MN12-SX run on Pt3PdIn2 in P4/mmm finished: DOS near EF (about ±0.2 eV) = 0.344 states/eV per atom
rev-vdW-DF2 run on Ni2Ag3 in Immm, same cell size and shape as Ni2Cu3 finished: DOS near EF (about ±0.2 eV) = 0.775 states/eV per atom
mBEEF run on NbCu3Al in Cmcm, +1.5% uniaxial strain along [001] finished: DOS near EF (about ±0.2 eV) = 0.439 states/eV per atom
LDA run on BaYCuNiO5 in P4mm finished: DOS near EF (about ±0.2 eV) = 0.414 states/eV per atom
r²SCAN run on Ru2RhNi2Ga5 in R-3m, on the lattice of Ru2RhNi2Al5 finished: DOS near EF (about ±0.2 eV) = 0.375 states/eV per atom
OFR2 run on Nb3Au2 in I4/mmm, +3% [001] uniaxial strain finished: DOS near EF (about ±0.2 eV) = 0.717 states/eV per atom, energy relative to the unstrained structure = 8.507 meV per atom, uniaxial tensile stress (negative in compression) = 4.994 GPa
optB88-vdW run on Hf4AgIn3 in I4/mmm, +1% biaxial strain in the (100) plane finished: DOS near EF (about ±0.2 eV) = 0.782 states/eV per atom
LDA run on W2ReS3Se3 in Cm finished: DOS near EF (about ±0.2 eV) = 0.506 states/eV per atom
OFR2 run on Mo2Cr2C3 in C2/m, -1.5% [010] uniaxial strain finished: DOS near EF (about ±0.2 eV) = 0.673 states/eV per atom
LDA run on Zr2VN3 in Immm, +1% [100] uniaxial strain finished: DOS near EF (about ±0.2 eV) = 0.583 states/eV per atom, largest on-site spin moment = 0.001 μB, spin polarization near EF = 29.94 %
r²SCAN run on Mn5ZnGa4 in P4/mmm finished: DOS near EF (about ±0.2 eV) = 0.471 states/eV per atom, spin polarization near EF = -37.91 %, largest on-site spin moment = 3.067 μB
r²SCAN run on Ni3In2Te2 in C2/m, +1.5% equibiaxial strain in (100), other strain components zero finished: DOS near EF (about ±0.2 eV) = 0.473 states/eV per atom, energy relative to the unstrained structure = 4.590 meV per atom, average of the two in-plane principal stresses (tension taken as positive) = 2.583 GPa
HSE run on Fe2InSi in P4/mmm (remark: doubtful: the cell isn't fully relaxed) finished: DOS near EF (about ±0.2 eV) = 0.376 states/eV per atom, spin polarization near EF = -25.12 %, largest on-site spin moment = 2.693 μB
LDA run on B20 CrGe in P213, +0.75% uniaxial strain along [111] finished: DOS near EF (about ±0.2 eV) = 0.938 states/eV per atom, spin polarization near EF = 35.84 %, largest on-site spin moment = 0.985 μB
HISS run on AgCuAl4 in C2/m finished: DOS near EF (about ±0.2 eV) = 0.292 states/eV per atom
HSE run on ScPtAuCu in Pmmm, +1.5% isotropic strain within the (001) plane finished: DOS near EF (about ±0.2 eV) = 0.416 states/eV per atom, mean Fermi speed = 5.971 10⁵ m/s
r²SCAN run on Ti2ZrC in P6_3/mmc, same cell size and shape as Ti2AlC finished: DOS near EF (about ±0.2 eV) = 0.570 states/eV per atom
r²SCAN run on VMoB2 in Amm2 finished: DOS near EF (about ±0.2 eV) = 0.439 states/eV per atom, mean Fermi speed = 4.633 10⁵ m/s
r²SCAN run on V2Ir3Cd in P4/mmm finished: DOS near EF (about ±0.2 eV) = 0.921 states/eV per atom
HSE run on HfTi2Pt in Ama2 finished: DOS near EF (about ±0.2 eV) = 0.857 states/eV per atom
BEEF-vdW run on TaV2C2 in R-3m finished: DOS near EF (about ±0.2 eV) = 0.541 states/eV per atom
AM05 run on Ru8Ga in I4/mmm finished: DOS near EF (about ±0.2 eV) = 0.823 states/eV per atom
BLYP run on CoNiSi2 in P2_1, +3.6% isotropic strain within the (010) plane (remark: doubtful: the average over energy may be far from the value at the Fermi level itself, and can even change the other way) finished: DOS near EF (about ±0.2 eV) = 0.413 states/eV per atom
r²SCAN run on Ga2B2As3Sb in P3m1 finished: DOS near EF (about ±0.2 eV) = 0.147 states/eV per atom